Simulation summary

crystal & symmetry & case & method & remark & result \\
\hline
H interstitial in amorphous In-Ge-O (In:Ge = 5:1) & - & 155-atom supercell, sample 4 & r2SCAN meta-GGA & a learned potential made the glass; not checked against measurements; the RPA puts such levels lower in energy; the trap may ionise in a larger cell & (+1/-1) charge transition level below the conduction band minimum, between the most stable site of each charge state -0.82 eV \\
HF2⁻-induced splitting of Si(OH)2F-OSiH3 (SiO2 model cluster) at its Si–O bond under aqueous conditions & - & 2 extra explicit H2O, [etchant] = 1 M, associative alternative to the lowest pathway found & DLPNO-CCSD(T)/CBS//B3LYP-D4 plus ωB97M-V/SMD solvation & this method missed its lab check & Gibbs free energy of activation ΔG‡ at 25 °C for the greatest climb from the reactants or any previously reached minimum 36.3 kJ mol⁻¹ \\
two MoSSe layers sliding from AbA BcB to AbA CaC stacking, the top one Se-Mo-S and the bottom one S-Mo-Se from below & - & ε_biaxial = +4%, registry given bottom first, anions in caps & r²SCAN+rVV10 & not checked against measurements & shear domain wall energy γDW from the Frenkel-Kontorova model 0.801 eV/nm; tensile domain wall energy γDW from the Frenkel-Kontorova model 1.307 eV/nm; tensile domain-wall width w from the Frenkel-Kontorova (FK) model 5.97 nm \\
amorphous In-Ga-Zn oxide (In:Ga:Zn = 2:1:3) & - & O atom (neighbours Ga at 1.87 Å (which has 5 O), Zn at 1.95 Å (4 O), In at 2.03 Å (5 O); 2.87 Å from the defect) at interstitial H (charge -1; as H on metal; nearest metals Zn at 1.5 Å, Zn at 1.8 Å, Zn at 1.9 Å, Zn at 2.9 Å and Zn at 3.4 Å) & LAK on r²SCAN geometries & such values missed their lab check; a learned potential made the glass; usually not the lowest form at this charge; includes a lasting rearrangement of the glass & ¹⁷O quadrupole coupling C_Q (eQV_zz/h) 3.82 MHz; asymmetry parameter of the nuclear quadrupole interaction 0.31 \\
initial complex formed between Si(OCH3)(OH)3 and H2O in the gas phase before protolytic cleavage to Si(OH)4 and CH3OH & - & singlet state & PBE0-D3(BJ)//ωB97X-D3(BJ) & not checked against measurements & relative enthalpy ΔH at 298 K (isolated reactants taken as zero) -32.3 kJ mol⁻¹ \\
hexagonal N1 V1 & P-6m2, hexagonal & Mg at the vanadium position & PBEsol on r²SCAN geometries & not checked against measurements; a structure wasn't relaxed in its final electronic state & heat of solution of magnesium (references: bulk Mg and bulk V) 3.38 eV \\
o-Hf0.5Zr0.5O2(100) on a-SiO2 & - & added F atom (bonded to 1 Zr at 2.05 Å and 1 Hf at 2.14 Å with an angle of 132°; 0.4 Å into the orthorhombic Hf0.5Zr0.5O2 from the interface) at an O vacancy with added 2 F (charge 0; at the interface) in a stack & HSE06 hybrid DFT & one small model of the interface; the alloy is an ordered stand-in & IAO atomic charge of fluorine in the electronic ground state -0.49 e \\
amorphous In-Ga-Zn-O (In:Ga:Zn = 3:2:1) & - & In atom (bonded to 6 O at 2.11 to 2.53 Å), defect-free, melt-quenched sample 4 & r²SCAN with semicore states & such values missed their lab check, which had only other elements; a learned potential made the glass & indium-115 quadrupolar coupling C_Q 206 MHz \\
tetragonal Mo2 N1 & I41/amd, tetragonal & Cr at an interstitial site & PBEsol on r²SCAN geometries & not checked against measurements; the host's order may not be its lowest; the perfect host can distort, which makes this less sure & E_sol(Cr) vs. bulk Cr 4.71 eV \\
alpha-Ge & - & substitutional Mo, lowest-energy configuration for each charge state & r2SCAN meta-GGA & - & isotropic elastic dipole in charge state 0 (positive for lattice expansion) 2.2 eV \\
alpha-Al2O3 & - & C at the Al position, total magnetization (μB): 2 for q = +3, 1 for q = +2 & HSE06 hybrid DFT & from an extrapolated curve; such barriers missed their lab check, and real ones can be far lower & Marcus barrier for hole capture in charge state +2 0.19 eV \\
amorphous InZnO_x (In/Zn = 5/1) & - & In atom (neighbours O at 2.05, 2.06, 2.15, 2.15 and 2.24 Å; nearest metal In at 3.20 Å; 2.44 Å from the defect) at an O vacancy (charge +2; the missing O was bonded to 2 In and 2 Zn; nearest metals Zn at 2.3 Å, In at 2.4 Å, In at 2.4 Å, Zn at 2.7 Å and In at 3.8 Å) & r2SCAN meta-GGA & not checked against measurements; a learned potential made the glass; without the cell's charged background, about 0.2 eV higher per unit of positive charge; with the core hole its sign may differ & initial-state indium 1s core-electron binding energy minus its mean value in the film without defects 0.44 eV; initial-state In 1s core-level shift (CLS) from the same atom's binding energy in the pristine structure 0.72 eV \\
(101) face of low cristobalite (SiO2) bearing 4.9 F atoms per nm² & - & etch step (*O)3SiF + H(g) → (*O)2SiF• + *OH (H• breaking the Si-O back bond, from the O side), A_cell = 1.63 nm² & transition-state theory on RPBE//r²SCAN+rVV10 & r2SCAN+rVV10 missed its lab check on barriers; a lower path may exist; semilocal DFT tends to lower or remove radicals' barriers & log₁₀[r(1 Torr, 25 °C)/s⁻¹] for reaction from the gas phase (r per free site) -22.3; log₁₀[r(1 Torr, 250 °C)/s⁻¹] for reaction from the gas phase (r per free site) -10.5; log₁₀[r(1 Torr, 600 °C)/s⁻¹] for reaction from the gas phase (r per free site) -4.2 \\
a-Ru36Si54O10 & - & prepared by the melt-quenching technique & GGA-PBEsol & its elements have begun to separate, so it may depend on the cell's size; a learned potential made the glass & characteristic distance from O to its nearest O neighbour 2.54 Å; representative nearest-Ru distance for O atoms 3.28 Å; representative nearest-Si distance for O atoms 1.67 Å; characteristic distance from Ru to its nearest Ru neighbour 2.83 Å; representative nearest-Si distance for Ru atoms 2.34 Å; characteristic distance from Si to its nearest Si neighbour 2.55 Å \\
cubic Al1 Sb1 & F-43m, cubic & pure shear stress on the (111) plane in the [1-10] direction & r2SCAN meta-GGA & - & bond distance r_Al–Sb (bond with the largest elongation, shear strain 17.5%) 2.703 Å; bond distance r_Al–Sb (bond with the largest elongation, shear strain 21%) 2.713 Å; bond distance r_Al–Sb (bond with the largest elongation, shear strain 24.5%) 2.724 Å; bond distance r_Al–Sb (bond with the largest elongation, shear strain 28%) 2.735 Å; bond distance r_Al–Sb (bond with the largest elongation, shear strain 31.5%) 2.747 Å; bond distance r_Al–Sb (bond with the largest elongation, shear strain 35%) 2.758 Å \\
polar Pca2₁ phase of HfO2 with 6.25 cat.% Lu and compensating vacancies on 1.56% of O sites & - & ε = -2% (biaxial), (001) film, Hf30Lu2O63 SQS supercell, uniform P reversal along the tetragonal-mediated path & r²SCAN+rVV10 & - & saddle-point volume per cation site 32.43 Å^3; calculated band gap (at the transition state) 4.28 eV \\